Computed values

Bi₄Ag₂Ba [Cmmm, no. 65] | rev-vdW-DF2 | calculated band gap: 0.00 eV